Within r²SCAN, Sc2Ni3Si5 (space group Ibam, orthorhombic) is found to have an unscreened intraband plasma energy of 3.21 eV, a minimum Drude plasma frequency over polarization directions of 2.70 eV, a lowest plasmon energy ħω_pl of 18.29 eV, a solar absorptance of an opaque sample of 44 %, a luminous transmittance of a 10 nm thick film of 24 % and a width of the energy range where the principal components of Re ε differ in sign of 0.00 eV. Within r²SCAN+rVV10, Rb4Np3PuSe8 (space group R-3m, rhombohedral) is found to have a hole effective mass in the ab plane of 0.61 m_e and a hole mass parallel to the c-axis of 18 m_e. Y2Ni2Sn (space group Immm, orthorhombic) was studied in r²SCAN, where its average Bader volume of Y equals 16.1 Å3, its average Bader volume of Ni equals 19.5 Å3 and its average Bader volume of Sn equals 28.0 Å3. lanthanum fluorosulfide (space group Pnma, orthorhombic) was studied in r²SCAN+SOC, where its valence-band spin splitting Δv equals 0.00 meV, its coefficient α of the SOC-induced valence-band spin splitting equals 0.00 eV Å, its magnitude of the conduction-band spin splitting equals 0.00 meV and its spin-splitting coefficient αCB equals 0.00 eV Å. Within r²SCAN, CaNi3PdB (space group P6/mmm, hexagonal) is found to have a ρλ figure of merit along the worst transport axis of 18.1 ×10⁻¹⁶ Ω m². La2PdAl10 (space group I4/mmm) was studied in r²SCAN, where its distance between nearest aluminum atoms equals 2.52 Å, its shortest Pd–Al distance equals 2.58 Å and its shortest La–Al distance equals 3.30 Å. Within r²SCAN, CeBrCl3 (space group C2/m, monoclinic) is found to have a r2SCAN band gap without spin-orbit coupling of 0.84 eV. IrP4 (space group P21/c) was studied in r²SCAN, where its ΔHf equals -0.5 eV per atom. Within r²SCAN, K2Hf(PO4)2 (space group P-3, trigonal) is found to have a Pugh's ratio B/G of 1.71, a longitudinal sound velocity vL of 4.69 km s⁻¹, a S-wave velocity VS of 2.69 km s⁻¹, an average sound speed v_avg of 2.99 km s⁻¹, a characteristic Debye temperature Θ of 353 K and a minimal lattice thermal conductivity (k_min) of 0.88 W m-1 K-1. Np(SO4)2 (space group C2/m, monoclinic) was studied in r²SCAN, where its unsigned on-site spin magnetic moment (Np, w/ SOC) equals 2.57 μB and its total spin moment (SOC included) equals 2.88 μB per formula unit. Mg2Co3MnS8 (space group R-3m) was studied in r²SCAN, where its 3d-projected local density of states at the Fermi level per eV per cobalt atom equals 0.25, its 3d-projected local density of states at the Fermi level per eV per manganese atom equals 0.67 and its 3p-projected local density of states at the Fermi level per eV per sulfur atom equals 0.18. Within r²SCAN+rVV10, SrAuNpTe3 (space group Cmcm, orthorhombic) is found to have a calculated band gap of 0.8 eV.